Calculated properties

formula & space group & system & method & remark & substitutional energy [eV] \\
\hline
monoclinic HfZrSe2Te2 & P2/m & iodine dopant on a tellurium site, sublattice concentration 1/8 & DFT-LDA & doubtful: it includes the strain energy of another functional's geometry & -0.8 \\